| Compound | Space group | System | Method | Remark | Ionization energy [eV] |
|---|---|---|---|---|---|
| MgSnO2 | Pmm2 | sheet, 2 layers | rVV10 | doubtful | 4.23 |
| Cd2HgTe3 | - | thin film exposing the (010) face, ~14 Å thick ({110} of the parent cubic lattice), outermost Te replaced by Se | HISS | - | 5.88 |
| (100)-oriented tetragonal Ba2YTaO6 surface | - | 8.9 Å thin film | DFT (r2SCAN) | - | 5.76 |
| (11-20)-oriented Rb2MgFeH6 surface | P-3m1, #164 | 11.9 Å thin film | hybrid DFT (HSE06) | - | 3.76 |